Calculated properties

DFT-r2SCAN gives Nb₂Ga₂Cu₃CaO₁₂ (space group Pn3̄) a rigidity modulus of 109 GPa, a Young modulus of 280 GPa, a transverse contraction ratio of 0.29, a ρ of 5.99 g/cm^3, an incompressibility K of 217 GPa and a universal anisotropic index of 0.03.

DFT-r2SCAN predicts that Rh₆Sr₂As₅ (space group I4/mmm) has a rigidity modulus of 38.8 GPa, a Young modulus of 103 GPa, a transverse contraction ratio of 0.32, a ρ of 7.89 g/cm^3, an incompressibility K of 87.8 GPa and a universal anisotropic index of 1.7.

DFT-r2SCAN gives AlCu₇ (space group Fm3̄m) a rigidity modulus of 55.9 GPa, a Young modulus of 150 GPa, a transverse contraction ratio of 0.34, a ρ of 8.32 g/cm^3, an incompressibility K of 156 GPa and a universal anisotropic index of 2.3.

r²SCAN+U gives chiolite-type Cr₃Na₅F₁₄ a rigidity modulus of 28.5 GPa, a Young modulus of 71.3 GPa, a transverse contraction ratio of 0.25, a ρ of 3.30 g/cm^3, an incompressibility K of 47.3 GPa and a universal anisotropic index of 0.38.

DFT-r2SCAN gives InGeTaS₅ (space group P1̄) a rigidity modulus of 12.7 GPa, a Young modulus of 30.8 GPa, a transverse contraction ratio of 0.21, a ρ of 4.45 g/cm^3, an incompressibility K of 13.6 GPa and a universal anisotropic index of 5.2.

DFT-r2SCAN predicts that BaPdZnGe2 (space group I-4m2) has a rigidity modulus of 32.9 GPa, a Young modulus of 85.1 GPa, a transverse contraction ratio of 0.29, a ρ of 7.07 g/cm^3, an incompressibility K of 68.1 GPa and a universal anisotropic index of 0.26.

DFT-r2SCAN predicts that Ga₃Co₅Mn₂ (space group R3̄m) has a rigidity modulus of 93.0 GPa, a Young modulus of 238 GPa, a transverse contraction ratio of 0.28, a ρ of 8.78 g/cm^3, an incompressibility K of 180 GPa and a universal anisotropic index of 1.6.

DFT-r2SCAN gives Zn₅Ir₂Sr (space group Immm) a rigidity modulus of 26.1 GPa, a Young modulus of 66.7 GPa, a transverse contraction ratio of 0.28, a ρ of 8.67 g/cm^3, an incompressibility K of 49.2 GPa and a universal anisotropic index of 1.2.

DFT-r2SCAN gives ZrNiAl5 (space group P4/mmm) a rigidity modulus of 73.8 GPa, a Young modulus of 183 GPa, a transverse contraction ratio of 0.24, a ρ of 4.20 g/cm^3, an incompressibility K of 117 GPa and a universal anisotropic index of 0.18.

DFT-r2SCAN gives Co₂Y₅B₆ (space group R3̄m) a rigidity modulus of 77.1 GPa, a Young modulus of 185 GPa, a transverse contraction ratio of 0.20, a ρ of 5.31 g/cm^3, an incompressibility K of 101 GPa and a universal anisotropic index of 0.57.

DFT-r2SCAN predicts that K₂TeClF₅ (space group P2₁/c) has a rigidity modulus of 9.3 GPa, a Young modulus of 24.0 GPa, a transverse contraction ratio of 0.29, a ρ of 3.16 g/cm^3, an incompressibility K of 19.1 GPa and a universal anisotropic index of 1.0.

DFT-r2SCAN predicts that BaGe₂F₆ (space group C2/c) has a rigidity modulus of 12.0 GPa, a Young modulus of 31.1 GPa, a transverse contraction ratio of 0.30, a ρ of 4.12 g/cm^3, an incompressibility K of 24.2 GPa and a universal anisotropic index of 3.0.

DFT-r2SCAN gives AlSc₂B₂ (space group Cmmm) a rigidity modulus of 119 GPa, a Young modulus of 273 GPa, a transverse contraction ratio of 0.15, a ρ of 3.41 g/cm^3, an incompressibility K of 127 GPa and a universal anisotropic index of 0.78.

r²SCAN+U gives GaCrV2O6 (space group R3) a rigidity modulus of 77.9 GPa, a Young modulus of 210 GPa, a transverse contraction ratio of 0.35, a ρ of 5.33 g/cm^3, an incompressibility K of 228 GPa and a universal anisotropic index of 0.41.

Measurements on TlSCN (Pbcm) find a density of 4.954 g/cm³ (orthorhombic, 303 K). DFT-r2SCAN gives TlSCN (space group Pbcm) a rigidity modulus of 8.8 GPa, a Young modulus of 23.3 GPa, a transverse contraction ratio of 0.32, a ρ of 5.02 g/cm^3, an incompressibility K of 20.2 GPa and a universal anisotropic index of 0.31.

DFT-r2SCAN gives MgCu₂Se₂ (space group R3̄m) a rigidity modulus of 31.3 GPa, a Young modulus of 82.5 GPa, a transverse contraction ratio of 0.32, a ρ of 5.71 g/cm^3, an incompressibility K of 74.8 GPa and a universal anisotropic index of 1.1.

DFT-r2SCAN gives Sn₃Pd₂La₃ (space group Cmcm) a rigidity modulus of 35.8 GPa, a Young modulus of 92.0 GPa, a transverse contraction ratio of 0.28, a ρ of 7.69 g/cm^3, an incompressibility K of 70.2 GPa and a universal anisotropic index of 0.08.

r²SCAN+U gives GaFeCaO₄ (space group Cmcm) a rigidity modulus of 37.6 GPa, a Young modulus of 102 GPa, a transverse contraction ratio of 0.36, a ρ of 4.20 g/cm^3, an incompressibility K of 118 GPa and a universal anisotropic index of 3.0.

DFT-r2SCAN gives NbRh6Pt2 (space group C2/m) a rigidity modulus of 137 GPa, a Young modulus of 352 GPa, a transverse contraction ratio of 0.29, a ρ of 14.1 g/cm^3, an incompressibility K of 273 GPa and a universal anisotropic index of 0.40.

r²SCAN+rVV10 gives C12H10MnN4O10 (space group C2/c) a rigidity modulus of 14.3 GPa, a Young modulus of 36.5 GPa, a transverse contraction ratio of 0.28, a ρ of 2.05 g/cm^3, an incompressibility K of 26.0 GPa and a universal anisotropic index of 1.2.

DFT-r2SCAN predicts that Zr₃HfSc₂N₆ (space group C2/m) has a rigidity modulus of 176 GPa, a Young modulus of 427 GPa, a transverse contraction ratio of 0.21, a ρ of 7.39 g/cm^3, an incompressibility K of 250 GPa and a universal anisotropic index of 0.07.

DFT-r2SCAN gives AlYGe (space group Cmcm) a rigidity modulus of 61.7 GPa, a Young modulus of 150 GPa, a transverse contraction ratio of 0.22, a ρ of 5.15 g/cm^3, an incompressibility K of 87.6 GPa and a universal anisotropic index of 0.29.

r²SCAN+rVV10 gives Ag₂Sr₂SbP (space group P6̄m2) a rigidity modulus of 34.1 GPa, a Young modulus of 85.0 GPa, a transverse contraction ratio of 0.25, a ρ of 5.88 g/cm^3, an incompressibility K of 51.7 GPa and a universal anisotropic index of 0.37.

As measured, FeCl3 (R-3) has a density of 2.9 g/cm³ (given as specific gravity). r²SCAN+U+rVV10 predicts that molysite (FeCl3) (space group R-3) has a rigidity modulus of 12.0 GPa, a Young modulus of 30.0 GPa, a transverse contraction ratio of 0.25, a ρ of 2.92 g/cm^3, an incompressibility K of 18.1 GPa and a universal anisotropic index of 2.4.